Relaxed structures from a DFT study of Ga on Si's site next to vanadium (V, which isn't a vacancy) on Si's site in SiC (P63mc)

They can include metastable forms and reference structures, such as a clean host or a free molecule. Learned potentials proposed many of the starting structures, and made any amorphous part.

A periodic cell (C200GaSi198V, charge -1, net moment 1 μB), relaxed in DD-r2SCAN (15.1% exact exchange):
400
Lattice="15.3472 0 0 -7.6736 13.291 0 0 0 20.0951" pbc="T T T"
Si 3.068 -0.001 0.001
Si 6.139 -0.001 0.001
Si 9.208 -0.001 0
Si 12.277 -0.001 0
Si 15.346 -0.001 0
Si 1.534 2.656 0
Si 4.604 2.657 0.002
Si 7.674 2.656 0
Si 10.743 2.657 0
Si 13.812 2.657 0
Si 3.069 5.315 -0.001
Si 6.139 5.315 -0.001
Si 12.277 5.314 -0.001
Si 1.535 7.974 -0.002
Si 4.604 7.975 -0.001
Si 7.672 7.974 -0.002
Si -3.07 10.631 0.009
Si 3.069 10.633 -0.001
Si 6.138 10.633 -0.001
C 3.066 0 1.882
C 6.141 0 1.882
C 1.534 2.656 1.881
C 4.604 2.657 1.884
C 7.674 2.656 1.881
C 10.743 2.655 1.883
C 13.812 2.655 1.883
C 0 5.309 1.876
C 3.069 5.315 1.882
C 6.138 5.315 1.882
C 9.207 5.309 1.876
C 12.277 5.312 1.881
C -1.533 7.963 1.873
C 1.537 7.974 1.879
C 4.604 7.974 1.881
C 7.67 7.974 1.879
C 10.74 7.963 1.873
C -3.07 10.629 1.902
C 0.006 10.634 1.874
C 3.07 10.632 1.882
C 6.137 10.632 1.882
C 9.201 10.634 1.874
C 1.535 13.29 1.883
C 4.604 13.29 1.883
C 7.673 13.29 1.883
Si -0.001 1.771 2.514
Si 3.067 1.772 2.516
Si 6.14 1.772 2.516
Si 9.208 1.771 2.514
Si 12.277 1.771 2.513
Si -1.535 4.428 2.513
Si 1.534 4.427 2.511
Si 4.604 4.429 2.513
Si 7.673 4.427 2.511
Si 10.742 4.428 2.513
Si -3.07 7.085 2.515
Si 0.005 7.08 2.507
Si 3.069 7.087 2.512
Si 6.138 7.087 2.511
Si 9.202 7.08 2.507
Si -4.623 9.732 2.506
Si -1.517 9.732 2.506
Si 1.536 9.745 2.513
Si 4.604 9.746 2.513
Si 7.671 9.745 2.513
Si -6.139 12.402 2.514
Si -3.07 12.415 2.52
Si -0.001 12.402 2.514
Si 3.069 12.404 2.514
Si 6.138 12.404 2.514
C -0.001 1.771 4.403
C 3.06 1.789 4.403
C 6.147 1.789 4.403
C 9.208 1.771 4.403
C 12.277 1.771 4.403
C -1.534 4.425 4.401
C 1.537 4.427 4.399
C 4.604 4.432 4.401
C 7.67 4.427 4.399
C 10.741 4.425 4.401
C -3.07 7.08 4.401
C 0.021 7.062 4.383
C 3.073 7.087 4.399
C 6.134 7.087 4.399
C 9.186 7.062 4.383
C -4.686 9.682 4.364
C -1.454 9.682 4.364
C 1.547 9.745 4.402
C 4.604 9.746 4.402
C 7.66 9.745 4.402
C -6.14 12.404 4.403
C 0 12.404 4.403
C 3.07 12.405 4.403
C 6.137 12.405 4.403
C -3.07 12.504 4.39
Si -0.001 -0.001 5.026
Si 3.06 0.019 5.032
Si 6.147 0.019 5.032
Si 9.208 -0.001 5.026
Si 12.277 0 5.025
Si -1.535 2.657 5.025
Si 1.531 2.663 5.026
Si 4.604 2.662 5.024
Si 7.676 2.663 5.026
Si 10.743 2.657 5.025
Si -3.07 5.315 5.026
Si 0.006 5.308 5.024
Si 3.069 5.316 5.022
Si 6.138 5.316 5.022
Si 9.201 5.308 5.024
Si -1.508 7.942 5.028
Si 10.716 7.942 5.028
Si 1.537 7.969 5.022
Si 4.604 7.973 5.023
Si 7.67 7.969 5.022
V -3.07 10.62 4.999
Si 0.007 10.626 5.028
Si 3.073 10.632 5.026
Si 6.135 10.632 5.026
Si 9.201 10.627 5.028
C -0.003 0.002 6.91
C 3.053 0.03 6.914
C 6.154 0.03 6.914
C 9.21 0.002 6.91
C 12.277 0.001 6.909
C -1.536 2.658 6.909
C 1.531 2.663 6.91
C 4.604 2.664 6.908
C 7.676 2.663 6.91
C 10.743 2.658 6.909
C -3.07 5.318 6.909
C 0.009 5.301 6.907
C 3.071 5.317 6.906
C 6.136 5.317 6.906
C 9.198 5.301 6.907
C -1.444 7.922 6.87
C 10.651 7.922 6.87
C 1.553 7.975 6.906
C 4.604 7.976 6.907
C 7.654 7.975 6.906
C 0.002 10.635 6.91
C 3.072 10.635 6.909
C 6.136 10.635 6.909
C 9.205 10.635 6.91
C -3.07 10.782 6.908
Si 1.529 0.898 7.54
Si 4.604 0.893 7.536
Si 7.679 0.898 7.54
Si 10.743 0.888 7.536
Si 13.811 0.888 7.536
Si 0.001 3.545 7.537
Si 3.068 3.547 7.535
Si 6.139 3.547 7.535
Si 9.206 3.545 7.537
Si 12.277 3.551 7.535
Si -1.522 6.207 7.527
Si 1.535 6.203 7.532
Si 4.604 6.204 7.534
Si 7.672 6.203 7.532
Si 10.729 6.207 7.527
Si 0.004 8.849 7.526
Si 9.203 8.849 7.526
Ga -3.07 8.86 7.518
Si 3.073 8.86 7.534
Si 6.134 8.86 7.534
Si -4.612 11.547 7.537
Si -1.528 11.547 7.537
Si 1.533 11.518 7.537
Si 4.604 11.52 7.537
Si 7.674 11.518 7.537
C 1.531 0.892 9.431
C 4.604 0.89 9.429
C 7.676 0.892 9.431
C 10.743 0.889 9.428
C 13.811 0.889 9.428
C -0.002 3.547 9.429
C 3.068 3.547 9.427
C 6.139 3.547 9.427
C 9.209 3.547 9.429
C 12.277 3.547 9.427
C -1.535 6.208 9.425
C 1.534 6.205 9.425
C 4.604 6.204 9.426
C 7.673 6.205 9.425
C 10.742 6.208 9.425
C 0 8.863 9.425
C 3.07 8.863 9.427
C 6.138 8.863 9.427
C 9.208 8.863 9.425
C -4.611 11.529 9.434
C -1.529 11.529 9.434
C 1.536 11.522 9.428
C 4.604 11.521 9.428
C 7.671 11.522 9.428
C -3.07 8.871 9.524
Si -0.001 0.002 10.047
Si 3.067 0.003 10.049
Si 6.14 0.003 10.049
Si 9.208 0.002 10.047
Si 12.277 0.002 10.047
Si -1.536 2.662 10.046
Si 1.532 2.662 10.048
Si 4.604 2.66 10.047
Si 7.675 2.662 10.048
Si 10.744 2.662 10.046
Si -3.07 5.325 10.04
Si -0.005 5.323 10.045
Si 3.068 5.32 10.045
Si 6.14 5.32 10.045
Si 9.212 5.323 10.045
Si 1.53 7.978 10.044
Si 4.604 7.977 10.046
Si 7.677 7.978 10.044
Si -6.137 10.633 10.044
Si -0.003 10.633 10.044
Si 3.068 10.634 10.046
Si 6.139 10.634 10.046
Si -4.596 7.985 10.054
Si -1.544 7.985 10.054
Si -3.07 10.633 10.054
C -0.001 0.002 11.933
C 3.069 0.006 11.936
C 6.139 0.006 11.936
C 9.208 0.002 11.933
C 12.277 0.002 11.932
C -1.536 2.66 11.932
C 1.534 2.662 11.934
C 4.604 2.661 11.933
C 7.673 2.662 11.934
C 10.743 2.66 11.932
C -3.07 5.32 11.931
C 0 5.319 11.933
C 3.069 5.319 11.932
C 6.138 5.319 11.932
C 9.207 5.319 11.933
C -1.527 7.973 11.946
C 1.535 7.976 11.932
C 4.604 7.976 11.932
C 7.672 7.976 11.932
C 10.735 7.973 11.946
C -6.14 10.634 11.933
C -3.07 10.647 11.947
C 0 10.634 11.933
C 3.069 10.634 11.932
C 6.138 10.634 11.932
Si -0.001 1.774 12.559
Si 3.069 1.775 12.561
Si 6.139 1.775 12.561
Si 9.208 1.774 12.559
Si 12.277 1.774 12.559
Si -1.536 4.434 12.557
Si 1.533 4.433 12.559
Si 4.604 4.433 12.559
Si 7.674 4.433 12.559
Si 10.743 4.434 12.557
Si -3.07 7.093 12.56
Si 0 7.09 12.564
Si 3.068 7.091 12.558
Si 6.139 7.091 12.558
Si 9.207 7.09 12.564
Si -4.603 9.749 12.561
Si -1.537 9.749 12.561
Si 1.533 9.748 12.559
Si 4.604 9.748 12.558
Si 7.674 9.748 12.559
Si -6.138 12.406 12.559
Si -3.07 12.41 12.566
Si -0.002 12.406 12.559
Si 3.069 12.406 12.559
Si 6.139 12.406 12.559
C 12.277 1.773 14.45
C -1.535 4.432 14.45
C 10.742 4.432 14.45
C 3.069 7.089 14.45
C 6.138 7.089 14.45
C 4.604 9.748 14.45
C 0 1.773 14.45
C 3.069 1.774 14.452
C 6.138 1.774 14.452
C 9.208 1.773 14.45
C 1.535 4.431 14.45
C 4.604 4.432 14.45
C 7.673 4.431 14.45
C -3.07 7.089 14.453
C 0.002 7.088 14.455
C 9.205 7.088 14.455
C -4.605 9.749 14.454
C -1.535 9.749 14.454
C 1.534 9.747 14.451
C 7.673 9.747 14.451
C -6.139 12.406 14.451
C -3.07 12.41 14.457
C -0.001 12.406 14.451
C 3.069 12.406 14.45
C 6.138 12.406 14.45
Si 0 0.001 15.07
Si 3.069 0.002 15.073
Si 6.138 0.002 15.073
Si 9.207 0.001 15.07
Si 12.277 0.001 15.07
Si -1.535 2.66 15.069
Si 1.534 2.66 15.07
Si 4.604 2.66 15.071
Si 7.673 2.66 15.07
Si 10.743 2.66 15.069
Si -3.07 5.318 15.07
Si 0 5.317 15.071
Si 3.069 5.317 15.07
Si 6.138 5.318 15.07
Si 9.207 5.317 15.071
Si -4.605 7.976 15.071
Si -1.535 7.976 15.071
Si 1.535 7.975 15.071
Si 4.604 7.975 15.07
Si 7.672 7.975 15.071
Si -6.139 10.634 15.071
Si -3.07 10.635 15.072
Si -0.001 10.634 15.071
Si 3.069 10.633 15.069
Si 6.138 10.633 15.069
C -0.001 0.001 16.954
C 3.068 0 16.957
C 6.139 0 16.957
C 9.208 0.001 16.954
C 12.277 0 16.954
C -1.535 2.658 16.954
C 1.534 2.658 16.955
C 4.604 2.658 16.956
C 7.673 2.658 16.955
C 10.743 2.658 16.954
C -3.07 5.315 16.953
C 0 5.315 16.955
C 3.069 5.316 16.955
C 6.138 5.316 16.955
C 9.207 5.315 16.955
C -4.605 7.974 16.956
C -1.535 7.974 16.956
C 1.535 7.975 16.955
C 4.604 7.975 16.954
C 7.672 7.975 16.955
C -6.14 10.633 16.956
C -3.07 10.633 16.957
C 0 10.634 16.956
C 3.069 10.633 16.954
C 6.138 10.633 16.954
Si 1.534 0.886 17.584
Si 4.604 0.886 17.585
Si 7.673 0.886 17.584
Si 10.743 0.886 17.583
Si 13.812 0.886 17.583
Si -0.001 3.543 17.583
Si 3.069 3.544 17.584
Si 6.138 3.544 17.584
Si 9.208 3.543 17.583
Si 12.277 3.544 17.583
Si -1.536 6.201 17.582
Si 1.534 6.202 17.583
Si 4.604 6.203 17.583
Si 7.673 6.202 17.583
Si 10.743 6.201 17.582
Si -3.07 8.861 17.585
Si 0 8.86 17.583
Si 3.069 8.861 17.583
Si 6.138 8.861 17.583
Si 9.208 8.86 17.583
Si -4.604 11.518 17.586
Si -1.536 11.518 17.586
Si 1.535 11.519 17.582
Si 4.604 11.519 17.583
Si 7.672 11.519 17.582
C 1.533 0.885 19.473
C 4.604 0.885 19.474
C 7.674 0.885 19.473
C 10.743 0.885 19.473
C 13.812 0.885 19.473
C -0.001 3.541 19.471
C 3.069 3.543 19.473
C 6.138 3.543 19.473
C 9.208 3.541 19.471
C 12.277 3.542 19.472
C -1.535 6.198 19.469
C 1.534 6.201 19.472
C 4.604 6.202 19.473
C 7.673 6.201 19.472
C 10.743 6.198 19.469
C -3.07 8.86 19.475
C 0 8.86 19.471
C 3.07 8.861 19.472
C 6.138 8.861 19.472
C 9.207 8.86 19.471
C -4.604 11.518 19.476
C -1.536 11.518 19.476
C 1.536 11.519 19.47
C 4.604 11.519 19.472
C 7.671 11.519 19.47
Si -0.001 5.313 20.092
Si 9.208 5.313 20.092
Si -1.535 7.97 20.092
Si 10.742 7.97 20.092
Si 0.002 10.633 20.092
Si 9.205 10.633 20.092

A periodic cell (C200GaSi198V, charge -2, net moment 2 μB), relaxed in DD-r2SCAN (15.1% exact exchange):
400
Lattice="15.3472 0 0 -7.6736 13.291 0 0 0 20.0951" pbc="T T T"
Si -0.001 0 0.001
Si 3.066 0 0
Si 6.142 0 0
Si 9.208 0 0.001
Si 12.277 0 0.001
Si -1.536 2.658 0.001
Si 1.533 2.657 0
Si 4.604 2.656 0.003
Si 7.674 2.657 0
Si 10.743 2.658 0.001
Si -3.07 5.315 0.001
Si -0.002 5.314 -0.001
Si 3.068 5.316 0.001
Si 6.139 5.316 0.001
Si 9.209 5.314 -0.001
Si -1.536 7.971 0.001
Si 1.534 7.976 0.002
Si 4.604 7.976 0.002
Si 7.674 7.976 0.002
Si 10.743 7.971 0.001
Si -3.07 10.632 0.024
Si 0.002 10.634 0.001
Si 3.069 10.634 0.001
Si 6.138 10.634 0.001
Si 9.205 10.634 0.001
C 3.06 0.005 1.869
C 6.147 0.005 1.869
C 9.209 0 1.882
C 12.277 0 1.883
C 15.345 0 1.882
C 1.532 2.658 1.88
C 4.604 2.657 1.884
C 7.675 2.658 1.88
C 10.743 2.657 1.882
C 13.811 2.657 1.882
C 0 5.31 1.876
C 3.069 5.316 1.882
C 6.138 5.316 1.882
C 9.207 5.31 1.876
C 12.277 5.313 1.881
C -1.533 7.962 1.869
C 1.537 7.975 1.88
C 4.604 7.975 1.882
C 7.671 7.975 1.88
C 10.74 7.962 1.869
C -3.07 10.632 1.913
C 0.009 10.636 1.87
C 3.071 10.634 1.881
C 6.136 10.634 1.881
C 9.198 10.636 1.87
Si -0.001 1.771 2.514
Si 3.066 1.771 2.517
Si 6.142 1.771 2.517
Si 9.208 1.771 2.514
Si 12.277 1.772 2.514
Si -1.536 4.43 2.514
Si 1.533 4.428 2.513
Si 4.604 4.429 2.514
Si 7.674 4.428 2.513
Si 10.743 4.43 2.514
Si -3.07 7.091 2.517
Si 0.002 7.082 2.512
Si 3.069 7.089 2.514
Si 6.139 7.089 2.514
Si 9.205 7.082 2.512
Si -4.629 9.73 2.525
Si -1.511 9.73 2.525
Si 1.536 9.749 2.518
Si 4.604 9.748 2.514
Si 7.672 9.749 2.518
Si -6.137 12.402 2.514
Si -3.07 12.432 2.521
Si -0.003 12.402 2.514
Si 3.068 12.405 2.514
Si 6.139 12.405 2.514
C -3.07 12.565 4.348
C -0.003 1.773 4.403
C 3.053 1.798 4.402
C 6.154 1.798 4.402
C 9.21 1.773 4.403
C 12.277 1.772 4.403
C -1.535 4.427 4.402
C 1.537 4.427 4.399
C 4.604 4.433 4.401
C 7.67 4.427 4.399
C 10.742 4.427 4.402
C -3.07 7.086 4.4
C 0.027 7.053 4.386
C 3.075 7.086 4.4
C 6.133 7.086 4.4
C 9.181 7.053 4.386
C -4.741 9.663 4.353
C -1.399 9.663 4.353
C 1.565 9.747 4.403
C 4.604 9.747 4.402
C 7.642 9.747 4.403
C -6.141 12.405 4.401
C 0.001 12.405 4.401
C 3.071 12.406 4.403
C 6.136 12.406 4.403
Si 3.072 0.019 5.021
Si 6.135 0.019 5.021
Si 12.277 0.001 5.024
Si -1.535 2.659 5.024
Si 1.531 2.665 5.025
Si 4.604 2.659 5.02
Si 7.676 2.665 5.025
Si 10.743 2.659 5.024
Si -3.07 5.324 5.025
Si 0.007 5.308 5.024
Si 3.069 5.316 5.021
Si 6.138 5.316 5.021
Si 9.2 5.308 5.024
Si -1.503 7.957 5.021
Si 1.537 7.971 5.02
Si 4.604 7.974 5.022
Si 7.67 7.971 5.02
Si 10.71 7.957 5.021
V -3.07 10.639 4.975
Si 0.009 10.617 5.021
Si 3.076 10.632 5.026
Si 6.131 10.632 5.026
Si 9.198 10.617 5.021
Si -7.67 13.288 5.024
Si 1.53 13.288 5.024
C -0.003 0.002 6.91
C 3.055 0.026 6.911
C 6.153 0.026 6.911
C 9.21 0.002 6.91
C 12.277 0.001 6.909
C 1.53 2.662 6.91
C 4.604 2.663 6.907
C 7.677 2.662 6.91
C 10.743 2.658 6.909
C 13.811 2.658 6.909
C -3.07 5.317 6.909
C 0.009 5.298 6.909
C 3.071 5.316 6.906
C 6.136 5.316 6.906
C 9.198 5.298 6.909
C -1.443 7.919 6.869
C 10.65 7.919 6.869
C 1.554 7.975 6.906
C 4.604 7.976 6.907
C 7.654 7.975 6.906
C 0.003 10.635 6.911
C 3.073 10.636 6.911
C 6.135 10.636 6.911
C 9.205 10.635 6.911
C -3.07 10.753 6.966
Si 1.534 0.893 7.535
Si 4.604 0.885 7.531
Si 7.673 0.893 7.535
Si 10.742 0.887 7.534
Si 13.813 0.887 7.534
Si 0.002 3.543 7.536
Si 3.068 3.544 7.532
Si 6.139 3.544 7.532
Si 9.205 3.543 7.536
Si 12.277 3.552 7.533
Si -1.521 6.21 7.524
Si 1.534 6.204 7.53
Si 4.604 6.204 7.531
Si 7.673 6.204 7.53
Si 10.729 6.21 7.524
Ga -3.07 8.869 7.528
Si -0.001 8.851 7.522
Si 3.072 8.861 7.532
Si 6.136 8.861 7.532
Si 9.209 8.851 7.522
Si -4.592 11.534 7.536
Si -1.548 11.534 7.536
Si 1.528 11.515 7.534
Si 4.604 11.52 7.537
Si 7.68 11.515 7.534
C 1.531 0.891 9.43
C 4.604 0.887 9.429
C 7.676 0.891 9.43
C 10.743 0.888 9.428
C 13.811 0.888 9.428
C -0.001 3.546 9.429
C 3.069 3.546 9.427
C 6.138 3.546 9.427
C 9.208 3.546 9.429
C 12.277 3.546 9.427
C -1.534 6.205 9.426
C 1.535 6.204 9.426
C 4.604 6.204 9.425
C 7.673 6.204 9.426
C 10.741 6.205 9.426
C -0.001 8.861 9.427
C 3.07 8.862 9.427
C 6.138 8.862 9.427
C 9.209 8.861 9.427
C -4.616 11.529 9.444
C -1.524 11.529 9.444
C 1.537 11.521 9.429
C 4.604 11.521 9.429
C 7.67 11.521 9.429
C -3.07 8.858 9.542
Si 0 0 10.044
Si 9.207 0 10.044
Si 12.277 0.002 10.045
Si -1.536 2.661 10.044
Si 1.533 2.66 10.046
Si 4.604 2.656 10.044
Si 7.674 2.66 10.046
Si 10.743 2.661 10.044
Si -3.07 5.325 10.038
Si -0.005 5.322 10.043
Si 3.067 5.318 10.043
Si 6.14 5.318 10.043
Si 9.212 5.322 10.043
Si 1.528 7.978 10.042
Si 4.604 7.977 10.044
Si 7.679 7.978 10.042
Si -6.136 10.633 10.044
Si -3.07 10.628 10.048
Si -0.004 10.633 10.044
Si 3.067 10.634 10.044
Si 6.14 10.634 10.044
Si -4.607 13.289 10.048
Si -1.533 13.289 10.048
Si -4.594 7.982 10.057
Si -1.546 7.982 10.057
C -0.001 0.001 11.933
C 3.069 0.006 11.938
C 6.138 0.006 11.938
C 9.208 0.001 11.933
C 12.277 0.001 11.932
C -1.535 2.66 11.932
C 1.535 2.661 11.933
C 4.604 2.661 11.933
C 7.673 2.661 11.933
C 10.743 2.66 11.932
C -3.07 5.319 11.931
C 0.001 5.318 11.933
C 3.069 5.318 11.931
C 6.138 5.318 11.931
C 9.206 5.318 11.933
C 1.536 7.975 11.933
C 4.604 7.975 11.932
C 7.671 7.975 11.933
C -3.07 10.646 11.949
C 0.001 10.633 11.936
C 3.069 10.633 11.933
C 6.138 10.633 11.933
C 9.206 10.633 11.936
C -1.525 7.97 11.952
C 10.732 7.97 11.952
Si 0 1.773 12.557
Si 3.069 1.774 12.56
Si 6.138 1.774 12.56
Si 9.207 1.773 12.557
Si 12.277 1.774 12.557
Si -1.536 4.434 12.556
Si 1.534 4.432 12.558
Si 4.604 4.432 12.557
Si 7.674 4.432 12.558
Si 10.743 4.434 12.556
Si -3.07 7.093 12.561
Si 0.001 7.089 12.566
Si 3.068 7.09 12.557
Si 6.139 7.09 12.557
Si 9.206 7.089 12.566
Si -4.602 9.748 12.561
Si -1.538 9.748 12.561
Si 1.532 9.747 12.559
Si 4.604 9.748 12.557
Si 7.675 9.747 12.559
Si -6.138 12.405 12.558
Si -3.07 12.408 12.565
Si -0.002 12.405 12.558
Si 3.068 12.405 12.557
Si 6.139 12.405 12.557
C 0 1.773 14.449
C 9.208 1.773 14.449
C 12.277 1.773 14.449
C -1.535 4.431 14.449
C 1.535 4.431 14.45
C 4.604 4.432 14.45
C 7.672 4.431 14.45
C 10.742 4.431 14.449
C 4.604 9.747 14.449
C 3.069 12.405 14.449
C 6.138 12.405 14.449
C 3.069 1.774 14.452
C 6.138 1.774 14.452
C -3.07 7.089 14.455
C 0.003 7.087 14.457
C 3.07 7.089 14.45
C 6.138 7.089 14.45
C 9.204 7.087 14.457
C -4.605 9.748 14.456
C -1.535 9.748 14.456
C 1.535 9.747 14.452
C 7.672 9.747 14.452
C -6.139 12.406 14.452
C -3.07 12.41 14.458
C -0.001 12.406 14.452
Si 0 0.001 15.069
Si 3.069 0.001 15.073
Si 6.138 0.001 15.073
Si 9.207 0.001 15.069
Si 12.277 0 15.069
Si -1.535 2.66 15.069
Si 1.535 2.66 15.07
Si 4.604 2.66 15.071
Si 7.673 2.66 15.07
Si 10.742 2.66 15.069
Si -3.07 5.318 15.07
Si 0 5.317 15.071
Si 3.069 5.317 15.07
Si 6.138 5.317 15.07
Si 9.207 5.317 15.071
Si -4.605 7.975 15.072
Si -1.535 7.975 15.072
Si 1.535 7.975 15.073
Si 4.604 7.975 15.07
Si 7.672 7.975 15.073
Si -6.139 10.633 15.072
Si -3.07 10.634 15.073
Si -0.001 10.633 15.072
Si 3.069 10.633 15.07
Si 6.138 10.633 15.07
C -0.002 0.001 16.952
C 3.068 0 16.957
C 6.139 0 16.957
C 9.209 0.001 16.952
C 12.277 0 16.953
C -1.536 2.658 16.953
C 1.534 2.659 16.953
C 4.604 2.659 16.955
C 7.673 2.659 16.953
C 10.743 2.658 16.953
C -3.07 5.315 16.953
C 0 5.315 16.954
C 3.069 5.317 16.954
C 6.138 5.317 16.954
C 9.207 5.315 16.954
C -4.605 7.975 16.956
C -1.535 7.975 16.956
C 1.535 7.975 16.956
C 4.604 7.975 16.954
C 7.672 7.975 16.956
C -6.14 10.634 16.956
C -3.07 10.633 16.957
C 0 10.634 16.956
C 3.07 10.633 16.953
C 6.138 10.633 16.953
Si 1.533 0.886 17.583
Si 4.604 0.886 17.585
Si 7.674 0.886 17.583
Si 10.743 0.886 17.583
Si 13.812 0.886 17.583
Si -0.001 3.544 17.583
Si 3.069 3.544 17.585
Si 6.138 3.544 17.585
Si 9.208 3.544 17.583
Si 12.277 3.544 17.583
Si -1.536 6.202 17.583
Si 1.534 6.203 17.585
Si 4.604 6.203 17.584
Si 7.673 6.203 17.585
Si 10.743 6.202 17.583
Si -3.07 8.862 17.589
Si 0 8.861 17.585
Si 3.069 8.861 17.585
Si 6.138 8.861 17.585
Si 9.208 8.861 17.585
Si -4.603 11.518 17.589
Si -1.537 11.518 17.589
Si 1.535 11.52 17.583
Si 4.604 11.519 17.583
Si 7.672 11.52 17.583
C 1.531 0.887 19.468
C 4.604 0.886 19.471
C 7.676 0.887 19.468
C 10.743 0.886 19.472
C 13.811 0.886 19.472
C -0.001 3.542 19.47
C 3.069 3.544 19.473
C 6.139 3.544 19.473
C 9.208 3.542 19.47
C 12.277 3.543 19.471
C -1.535 6.199 19.468
C 1.534 6.202 19.472
C 4.604 6.203 19.473
C 7.673 6.202 19.472
C 10.743 6.199 19.468
C -3.07 8.861 19.476
C 0 8.86 19.471
C 3.07 8.862 19.472
C 6.138 8.862 19.472
C 9.207 8.86 19.471
C -4.604 11.518 19.476
C -1.536 11.518 19.476
C 1.537 11.52 19.468
C 4.604 11.52 19.471
C 7.67 11.52 19.468
